Calculated properties

According to PET-OMAD-S (machine-learned potential), Ca3Zn3S5Se in P3m1 has a lowest q = 0 optical phonon frequency ν_opt (minus sign if imaginary) of -33.81 1/cm.

According to PET-OMAD-S+D3(BJ) (machine-learned potential), YSc2InN4 in #99 has an average volume per atom of 12.1 Å³ per atom.

According to r²SCAN, TiZn2Ge in #123 has an electronic density of states near the Fermi level (within about 0.2 eV) of 0.298 states/eV per atom, an average Fermi velocity of 6.470 10⁵ m/s, a polarization-averaged intraband plasma energy of 5.244 eV, a bare in-plane plasma frequency ωp,ab of 5.459 eV, a c-axis Drude plasma frequency of 4.783 eV and a ⟨ρλ⟩ (orientational average) of 14.20 10⁻¹⁶ Ω m².

At the optB88-vdW level, Ir3Au in Cmmm (on the lattice of Pt3Au) shows an electronic density of states near the Fermi level (within about 0.2 eV) of 1.718 states/eV per atom.